Calculated properties

Within HSE06 on r2SCAN geometries, a Ga atom (bonded to 4 O at 1.81 to 1.90 Å) in amorphous In-Ga oxide (In:Ga = 2:1) (defect-free, quenched sample 6) (remark: such values missed their lab check; a learned potential made the glass) is found to have a quadrupole coupling C_Q of ⁷¹Ga of 20.1 MHz.

Within DD-r2SCAN + one-dimensional multiphonon theory with HSE06 coupling, the complex formed by a P-for-Si substitution and a Ge-for-Si substitution in beta-silicon nitride (net spin 1 μB at charge 0 and 0 μB at charge -1, in a metastable form at charge -1) (remark: one charge is never the lowest (negative U); such values missed their lab check badly, and real capture can be far faster) is found to have a direct multiphonon capture cross-section at 300 K (electron capture at charge 0) of 1.4e-14 cm².

The etch step (*O)SiF3 + ClF3(g) → *OClF2 + SiF4(g) (ClF3 breaking the last Si-O back bond; once the site has reacted with 2 HF) on α-cristobalite SiO2 cut along the (101) plane and hydroxylated to 4.9 Q³ Si–OH groups per nm² (1.63 nm² cell) was studied in HSE06-D3(BJ)//r2SCAN+rVV10 with a ωB97M-V cluster correction (remark: not checked against measurements; a better way to the gas may need less), where its desorption energy of the gaseous product equals 0.26 eV.

Within r2SCAN+rVV10//rev-vdW-DF2, the reaction C2H2* → 2 CH* on Co/Si-terminated CoSi2(110) (remark: the same calculation in rev-vdW-DF2 missed its lab check) is found to have an activation barrier from the adsorbed reactant of 2.01 eV and an energy of the transition state relative to the gas-phase reactant of -1.02 eV.

Within HISS, Zr on Ga's site next to a vacancy of Ga in beta-Ga2O3 (C2/m) (on the Ga site with 4 O neighbours at a mean 1.84 Å and the Ga site with 4 O neighbours at a mean 1.84 Å, net spin 1 μB at charge -1 and 0 μB at charge -2, in a metastable form at charge -1) (remark: it has rearranged away from the named sites; one charge is never the lowest (negative U)) is found to have a mass-weighted displacement ΔQ between the charge states (-1/-2) of 2.75 amu^½ Å and a largest displacement of an atom between the charge states (-1/-2) of 0.15 Å.

A Zn atom (with a share of the trapped electrons; neighbours O at 1.97, 2.01 and 2.43 Å; nearest metal Zn at 2.43 Å; 1.48 Å from the defect) at an O vacancy (charge 0; the missing O was bonded to 1 In and 3 Zn; nearest metals Zn at 1.5 Å, Zn at 1.7 Å, Zn at 1.8 Å, In at 2.8 Å and In at 2.9 Å) in a-In-Zn-O (cation ratio In:Zn = 1:2) was studied in LAK ΔSCF on r2SCAN geometries (remark: not checked against measurements; a learned potential made the glass), where its core-level Zn 2p binding-energy shift (relative to its element's mean in the defect-free film) equals 0.63 eV.

zirconia (Pca2_1) (polar orthorhombic structure, axes b < c < a, in tension along [010], other stresses relaxed) was studied in r2SCAN, where its distance between the Zr-O neighbours that the load stretches most (at 0% tensile strain) equals 2.038 Å, its distance between the Zr-O neighbours that the load stretches most (at 1% tensile strain) equals 2.047 Å, its distance between the Zr-O neighbours that the load stretches most (at 2.5% tensile strain) equals 2.060 Å, its distance between the Zr-O neighbours that the load stretches most (at 5% tensile strain) equals 2.086 Å, its distance between the Zr-O neighbours that the load stretches most (at 7.5% tensile strain) equals 2.121 Å and its distance between the Zr-O neighbours that the load stretches most (at 10% tensile strain) equals 2.168 Å.

the reaction HCHO* → CH2* + O* on Ir(111) precovered with 1.9 (EtCp) per nm² (1.61 nm² cell) was studied in harmonic transition-state theory on rev-vdW-DF2 (remark: this method missed its lab check on clean surfaces' barriers; any barrier to entering the layer is left out), where its log10 of the reaction probability per collision from the gas (300 °C, if the layer doesn't block it) equals -4.2.

The complex formed by an interstitial F atom and a B-for-Ga substitution in wurtzite gallium nitride (P6_3mc) (charge 0, spin 1/2, about Cs symmetry, nucleus: Ga with 4 N at 1.92 to 1.95 Å, 1.92 Å from the atom with the most spin) was studied in DD-PBE0 on HSE06 geometries, where its quadrupole coupling eQVzz/h of ⁶⁹Ga equals 26.0 MHz and its net spin on the atom (in its Voronoi cell) equals 0.006 electrons.

Within r2SCAN, an ordered alloy with Li on 1 of 16 Ru sites in Ru (P63/mmc) (neutral Ru15Li cell of symmetry P-6m2, in tension along [0001], other stresses relaxed) (remark: run without spin, though a magnetic state lies lower at the highest stress) is found to have a transverse strain (along [2-1-10], at 15% tensile strain) of -2.8 %, a transverse strain (along [2-1-10], at 17.5% tensile strain) of -3.1 % and a transverse strain (along [2-1-10], at 20% tensile strain) of -3.6 %.

Within PBEsol on HSE06 geometries, an O vacancy (charge +2; 4.1 Å into the amorphous SiO2 from the interface at the N face (000-1) of GaN; nearest its centre are Si at 2.0 Å, Si at 2.1 Å and O at 2.3 Å) in a stack of SiO2/GaN system (polar GaN orientations) (remark: atoms' shifts narrowly missed their lab check; one small model of the interface) is found to have an initial-state Si 2p binding-energy shift caused by the defect (one atom 2.0 Å from the defect's centre) of 2.86 eV, an initial-state Si 2p binding-energy shift caused by the defect (one atom 2.1 Å from the defect's centre) of 3.21 eV, an initial-state O 1s binding-energy shift caused by the defect (one atom 2.3 Å from the defect's centre) of 3.06 eV, an initial-state O 1s binding-energy shift caused by the defect (mean over 2 atoms 2.4 Å from the defect's centre) of 2.79 eV, an initial-state O 1s binding-energy shift caused by the defect (one atom 2.6 Å from the defect's centre) of 2.81 eV and an initial-state O 1s binding-energy shift caused by the defect (one atom 2.7 Å from the defect's centre, the lower in value of 2 sorts there) of 1.05 eV.

The reaction Cl* + H* → HCl(g) (recombinative desorption) at two top atoms that face each other across a trough (Si-Cl and Ge-H) on otherwise H-terminated Si(110) (1.25 nm² cell) was studied in HSE06-D3(BJ)//r2SCAN+rVV10 (remark: not checked against measurements), where its reaction energy (to the separated products) equals 2.87 eV, its reaction energy (to the adsorbed products, before desorption) equals 2.61 eV and its desorption energy of the gaseous product equals 0.26 eV.

A C atom (bonded to 3 H and C) of intact adsorbed acetic acid on hydroxyl-terminated monoclinic HfO2 (-111) (terminal OH: 2.3 nm⁻², bridging OH: 2.3 nm⁻², H2O: 2.3 nm⁻²) (coverage 0.76 per nm²) was studied in r2SCAN on r2SCAN+rVV10 geometries (remark: at best metastable, as a reacted form is lower), where its Bader charge of C (ground state) equals -0.01 e, its Bader charge of C (with the core hole, counting its charge) equals -1.10 e and its adsorbate's gain of Bader electrons with the core hole (which overstates the charge transfer) equals 0.11.

the reaction of Sb(N(CH3)2)3 with AlH3 in the gas phase to give SbH(N(CH3)2)2 and AlH2(N(CH3)2) was studied in transition-state theory with Eckart tunneling on PW6B95-D3(BJ)//ωB97X-D3(BJ) (remark: not checked against measurements; in ωB97M-V at 300 °C it's limited by collisions, so only an upper bound; overstated, as the saddle lies below the reactants; the pair may be trapped as a complex), where its log10 of the rate constant in cm³ molecule⁻¹ s⁻¹ (100 °C, high-pressure limit) equals -9.4, its log10 of the rate constant in cm³ molecule⁻¹ s⁻¹ (200 °C, high-pressure limit) equals -9.3, its log10 of the rate constant in cm³ molecule⁻¹ s⁻¹ (300 °C, high-pressure limit) equals -9.3 and its log10 of the rate constant in cm³ molecule⁻¹ s⁻¹ (400 °C, high-pressure limit) equals -9.2.

Within DD-PBE0, O at an interstitial site in amorphous In-Ga oxide (In:Ga = 3:1 at. ratio) (at a site where it rests at charge 0 as a peroxide ion, with O bonded to Ga at 2.04 Å, In at 2.14 Å, and O bonded to In at 2.16 Å, In at 2.32 Å, In at 2.40 Å) (remark: a learned potential made the glass; not checked against measurements, and a related check on crystals missed; a single hole may be bound too weakly; one site in one model; includes a lasting rearrangement of the glass) is found to have a transition level below conduction band (0/-1) of 0.28 eV.

An O atom (bonded to 1 In and 2 Ga; 2.87 Å from the defect) at an O vacancy (charge 0; the missing O was bonded to 1 In and 2 Ga; nearest metals Ga at 1.5 Å, In at 1.9 Å, Ga at 2.2 Å, Ga at 3.4 Å and Ga at 3.5 Å) in amorphous 3:2:1 indium-gallium-zinc oxide was studied in HSE06 on r2SCAN geometries (remark: such values missed their lab check; a learned potential made the glass), where its quadrupole coupling C_Q of ¹⁷O equals 5.82 MHz.

gaseous GeEtCl2 (name: dichloro(ethyl)germanium) was studied in binary-encounter-Bethe (BEB) theory on G0W0 levels//ωB97X-D3(BJ) (remark: not checked against measurements), where its electron-impact ionization rate coefficient (Maxwellian electrons, kT = 2 eV) equals 4e-16 m³/s, its electron-impact ionization rate coefficient (Maxwellian electrons, kT = 3 eV) equals 3.4e-15 m³/s, its electron-impact ionization rate coefficient (Maxwellian electrons, kT = 5 eV) equals 2.3e-14 m³/s and its electron-impact ionization rate coefficient (Maxwellian electrons, kT = 10 eV) equals 1.2e-13 m³/s.

antipolar orthorhombic (Pbca) Hf0.5Zr0.5O2 with Ga on 12.5% of the cation sites and compensating vacancies on 3.12% of the O sites (clamped to the polar phase's (001) plane at -2% biaxial strain, in its own lowest orientation, one quasi-random Hf14Zr14Ga4O62 cell) was studied in HSE06 on r2SCAN+rVV10 geometries (remark: not checked against measurements), where its highest filled level relative to the polar Pca21 film's (aligned at the anions) equals -0.03 eV and its lowest empty level relative to the polar Pca21 film's (aligned at the anions) equals -0.02 eV.

The reaction GeCl4(g) → GeCl3* + Cl* (dissociative adsorption) at the two atoms of one dimer (bare Ge and bare Ge) on otherwise Cl-covered Ge(001)-2×1 (2.56 nm² cell) was studied in RPBE//r2SCAN+rVV10 (remark: r2SCAN+rVV10 missed its lab check on barriers), where its activation barrier (from the adsorbed state) equals 0.62 eV, its transition-state energy (relative to the separated reactants) equals 0.90 eV, its reverse barrier equals 1.20 eV and its overall barrier (largest rise from any state to a later one) equals 0.90 eV.

One impact of a neutral 50 eV Ar atom on clean MgO(100) surface (incident along the normal, aimed at a point 0.1 Å from the middle of the widest gap between the top atoms, on a line that passes 1.40 Å from O at the top and 1.45 Å from Mg at the top, slab at 0 K) was studied in PBEsol molecular dynamics (remark: not checked against measurements; one trajectory, not a mean), where its greatest depth of the Ar (below the host's highest atom, negative above it) equals 3.10 Å and its greatest recoil energy of any of the slab's atoms equals 6.01 eV.

the polar Pca2₁ phase of Hf0.25Zr0.75O2 with 6.25 cat.% Gd and compensating vacancies on 1.56% of O sites (stress-free, one quasi-random Zr23Hf7Gd2O63 cell, uniform polarization reversal with oxygen crossing the cation planes, through Pbcm) was studied in r2SCAN (remark: the same calculation in r2SCAN+rVV10 missed its lab check; real films switch at far lower fields), where its intrinsic coercive field from the path's steepest slope (forward) equals 16.6 MV/cm and its intrinsic coercive field from the path's steepest slope (backward) equals 16.1 MV/cm.

a bilayer of GaSe-type Ga2SSe (Se-Ga-Ga-S from the bottom) on PtSe2 in AbC AccA stacking (sites lettered from the bottom, anions in capitals, strained to a common lattice) was studied in LDA (remark: not checked against measurements), where its valence band maximum relative to the vacuum above equals -5.531 eV and its conduction band minimum relative to the vacuum above equals -4.394 eV.

A Ga atom (bonded to 5 O; to 4 O without the defect; 3.24 Å from the defect) at interstitial H (charge -1; as H on metal; nearest metals Ga at 1.6 Å, Ga at 1.8 Å, Ga at 2.8 Å, In at 3.0 Å and Ga at 3.2 Å) in amorphous In-Ga-Zn oxide (In:Ga:Zn = 1:2:1) was studied in HSE06 on r2SCAN geometries (remark: such values missed their lab check; a learned potential made the glass; usually not the lowest form at this charge; the sign means little, as η is near 1), where its quadrupole coupling C_Q of ⁷¹Ga equals 20.8 MHz.

Within HSE06//r2SCAN+rVV10, the 4H-SiC(000-1) surface with every top-layer C capped by one H, after 12.2 H per nm² are exchanged for I (0.98 nm² cell) (remark: a rebuilt layer, which a real surface needn't reach; on the hexagonally stacked one of this polytype's two terraces; r2SCAN+rVV10 missed its lab check on level shifts) is found to have a highest occupied level of the slab's upper half (relative to vacuum) of -5.57 eV and a lowest unoccupied level of the slab's upper half (relative to vacuum) of -3.69 eV.